DFT results

According to HSEsol, InGe₂₆Te₂₇ [#225] (spin polarisation off) has a computed energy band gap of 0.0 eV.
According to HSE06, Bi₈Al₁₅AuAs₈ [#5] has a computed energy band gap of 0.0 eV.
At the G0W0 with spin-orbit coupling level, In2AlN3 [Cmc21] shows a computed energy band gap of 2.2 eV.
According to DD-r²SCANH with spin-orbit coupling, SrMg(CO3)2 [R-3] has a computed energy band gap of 9.7 eV.
According to DD-r²SCANH with spin-orbit coupling, Mg4Nb2O9 [P-3c1] has a computed energy band gap of 6.5 eV.
According to HSE06 with spin-orbit coupling, ZnCu₂SiTe₂S₂ [#5] has a computed energy band gap of 1.7 eV.
At the r2SCAN level, Sc₂GeTe [#166] shows a computed energy band gap of 0.0 eV.
At the r2SCAN level, SnHfSc [#129] shows a computed energy band gap of 0.0 eV.
According to DD-RSH-CAM with spin-orbit coupling, In₃YS₆ [#11] has a computed energy band gap of 2.2 eV.
At the HSE06 level, WYSrNaO₆ [#216] shows a computed energy band gap of 4.0 eV.
According to r2SCAN, BiCs₃Se₃ [#198] has a computed energy band gap of 2.4 eV.
At the HSE06 level, BiLaOSe₂ [#129] shows a computed energy band gap of 1.1 eV.
At the HSE06 level, InAlO3 [R-3] shows a computed energy band gap of 4.3 eV.
According to HSE06, CaNb2O6 [P21/c] has a computed energy band gap of 4.7 eV.
At the HSE06 level, MoCu₂O₄ [#141] shows a computed energy band gap of 3.1 eV.
At the HSE06 level, AlEr₄S₂ [#63] (remark: 4f levels left out) shows a computed energy band gap of 0.0 eV.